Compound; Case; Method; Rh-O distance (bond that the reaction breaks) [Å]; Rh-O Mayer bond order (bond that the reaction breaks); Al-H distance (bond that the reaction breaks) [Å]; Al-H Mayer bond order (bond that the reaction breaks); Rh-H distance (bond that the reaction forms) [Å]; Rh-H Mayer bond order (bond that the reaction forms)
reactant complex of the gas-phase ligand exchange Rh(C2H4)2(acac) + AlH3 → RhH(C2H4)2 + AlH2(acac); "singlet; acac: acetylacetonate"; ωB97X-D3(BJ); 2.15; 0.58; 1.65; 0.69; 1.90; 0.27